DFT results

When the initial uptake of MoO2Br2 after the inhibitor bis(dimethylamino)dimethylsilane (100 Pa; a layer with a one-molecule gap in each cell wherever it stays) on bare TiN(100) versus amorphous SiO2 with 4.1 OH per nm² (precursor at 10 Pa) is calculated with transition-state theory on rev-vdW-DF2//r2SCAN+rVV10 (no better than guessing on published processes) (remark: this method missed its lab check on sticking probabilities; first steps on ideal surfaces, not a film's selectivity; one patch of a glass that a learned potential made; the slab has a lower form; this approach missed its lab check on selectivity), the log₁₀(r(TiN(100))/r(SiO2)), T = 250 °C is 6.5.